Calculated properties

crystal & space group & theory & CIELAB lightness & CIE 1976 a* coordinate & b* coordinate in CIELAB colour space & CIELAB chroma \\
\hline
Al2Ni3Mn & P-3m1, No. 164 & r2SCAN & 77 & 0.00 & 8 & 8 \\
Pd6Y2Sb3 & P-62m, No. 189 & r2SCAN & 79 & -1 & 6 & 6 \\
PdRhZr & Cmmm, No. 65 & r2SCAN & 78 & 1 & -1 & 1 \\
Pt6B & Fddd, No. 70 & r2SCAN & 84 & 1 & 7 & 7 \\
Cu3GeSe2S2 & C2, No. 5 & r2SCAN & 56 & 3 & 3 & 4 \\
InNi2Tm4Ge4 & C2/m, No. 12 & r2SCAN & 76 & -1 & 3 & 3 \\
Pd4Ca3Sb4 & Immm, No. 71 & r2SCAN & 66 & 6 & -2 & 6 \\
SnGaPt2 & Pnma, No. 62 & r2SCAN & 78 & 1 & 4 & 5 \\
Bi2Ac4N2S & C2/m, No. 12 & r2SCAN+rVV10 & 64 & -1 & -4 & 4 \\
In2HgF2 & I4/mmm, No. 139 & r2SCAN & 70 & 3 & -8 & 8 \\
Ni2La5As & I4/mcm, No. 140 & r2SCAN & 78 & -1 & 4 & 4 \\
CuMnHf2 & Fm-3m, No. 225 & r2SCAN & 78 & 0.00 & 9 & 9 \\